Calculated properties

[r2SCAN with HSE06 band edges] Sb2(SO4)3 [P21/c], interstitial Cu, in the growth that favours it most: formation energy E_f of the defect with charge +3 for a Fermi level at the top of the valence band = -3.73 eV
[DFT (r2SCAN)] Y3IrS2 [I4/mmm], Mössbauer signal from 193Ir nuclei: Mössbauer quadrupole splitting of iridium = 3.62 mm/s, principal component of the electric field gradient at the iridium site = 23.5 ×10²¹ V/m², iridium electric field gradient (EFG) asymmetry parameter = 0.00
[r2SCAN+U] V2MoSiO6 [P1]: √⟨u²⟩ per Cartesian component for V at 0 K = 0.037 Å, √⟨u²⟩ per Cartesian component for Mo at 0 K = 0.031 Å, √⟨u²⟩ per Cartesian component for Si at 0 K = 0.040 Å, √⟨u²⟩ per Cartesian component for O at 0 K = 0.050 Å
[DFT (r2SCAN)] Rb2MoO3(SeO3) [Pnma], for T = 300 K: median heat-carrier lifetime = 1.8 ps
[r2SCAN+rVV10 with HSE06 band edges] P-62m TaN(10-11) on Pm-3m CsPbF3(100) (remark: this method failed a lab check: a barrier's change between two metals on one substrate): φBn = 1.12 eV
[DFT (r2SCAN)] V6AuAl5 [Immm]: principal component of the electric field gradient at the gold site = 20.3 ×10²¹ V/m², gold electric field gradient (EFG) asymmetry parameter = 0.89, abs(CQ) for Au = 269 MHz, highest Au NQR frequency = 151 MHz
[DFT (r2SCAN)] SnO(SO4) [C2/c]: √⟨u²⟩ per Cartesian component for Sn at 298 K = 0.076 Å, √⟨u²⟩ per Cartesian component for S at 298 K = 0.078 Å, √⟨u²⟩ per Cartesian component for O at 298 K = 0.111 Å
[DFT (r2SCAN)] non-crystalline InGaZnO₄, Ni_Zn defect, Δμ_Ni = 0 (fcc), Δμ_Zn = 0 (hcp), EF − E_VBM = 0, site average (remark: the same calculation in HSE06 failed its lab check; a learned potential made the glass): ΔHf of the defect, charge state +1 = 0.64 eV, ΔHf of the defect, charge state 0 = 1.25 eV
[r2SCAN + spin-orbit coupling] Ba2Cu2O5 [Pna21], holes (remark: The undoped crystal's own electrons and holes change the coefficient by 10 μV/K or more up to 10¹⁹ per cm³ at 900 K, and the second set's often at heavier doping and lower temperature too. Those values, of which some even have their sign reversed, hang on the gap, and on giving electrons and holes the same relaxation time. r2SCAN usually makes a gap too narrow; The holes are so heavy that they may hop rather than move in bands, which the calculation assumes): peak thermoelectric power factor per relaxation time at room temperature = 6.8 ×10¹⁰ W/(m K² s), peak thermoelectric power factor per relaxation time at 600 K = 6.8 ×10¹⁰ W/(m K² s)
[DFT (r2SCAN)] Ta2Co3Au2 [R-3m]: abs(CQ) for Au = 111 MHz, highest Au NQR frequency = 55.3 MHz
[DD-RSH-CAM] ordered Ga0.5Al0.5Sb [P-4m2], H in an interstitial position: transition level (-/+) above Ev = 0.49 eV, transition level (-/+) below Ec = 0.68 eV
[r2SCAN + spin-orbit coupling] 51R-SiC [R3m], electron transport: peak thermoelectric power factor per relaxation time at room temperature = 12 ×10¹⁰ W/(m K² s), peak thermoelectric power factor per relaxation time at 600 K = 34 ×10¹⁰ W/(m K² s), peak thermoelectric power factor per relaxation time at 900 K = 57 ×10¹⁰ W/(m K² s)